DFT results

WC predicts that PdAu₃ (P6̄m2, #187) has a calculated electronic band gap of 0.00 eV. rev-vdW-DF2 predicts that GaBN₂ (P6̄2m, #189) has a calculated electronic band gap of 2.37 eV. PW91+U gives Ca₃VO₄ (Pm3̄m, #221) a calculated electronic band gap of 3.14 eV. GFN1-xTB (tight binding) predicts that Si₂CGe (I4̄2d, #122) (-1.5% biaxial strain in the (100) plane) has a calculated electronic band gap of 0.73 eV. Experimentally, unstrained RbI (NaCl structure, Fm-3m) has a band gap of 6.3 eV. RPBE predicts that B2 RbI (+2% biaxial strain in the (001) plane) has a calculated electronic band gap of 3.23 eV. PBE0@PBE predicts that BeZnSeTe (P3m1, #156) (-0.75% biaxial strain in the (0001) plane) has a calculated electronic band gap of 2.82 eV. HSE06 gives Ba₂SrTi₃O₉ (P4mm, #99) (-2.4% biaxial strain in the (001) plane) a calculated electronic band gap of 3.32 eV. HSE06 gives LaYO₃ (P3m1, #156) (-0.75% uniaxial strain along [0001]) a calculated electronic band gap of 5.53 eV. HSE06@PBE gives SiGe₅N₈ (I4̄, #82) (+2% biaxial strain in the (001) plane) a calculated electronic band gap of 3.10 eV. LDA gives VMoN₂ (P3̄m1, #164) (+3% biaxial strain in the (0001) plane, other dimensions held) a calculated electronic band gap of 0.00 eV. PBEsol predicts that In₂Ga₃YN₆ (P3m1, #156) (+1.5% biaxial strain in the (0001) plane) has a calculated electronic band gap of 0.53 eV. HSE06 predicts that HfTi3O8 (Cmmm) (+2% uniaxial strain along [100]) has a calculated electronic band gap of 3.42 eV.